Computed values

Within MACE-MPA-0 (machine-learned potential), Mo3Ni (Pm-3m) is found to have a speed of sound (longitudinal, polycrystalline) of 5.788 km/s, a speed of sound (shear waves, polycrystal) of 2.444 km/s and a Debye temperature from elastic constants of 337.9 K.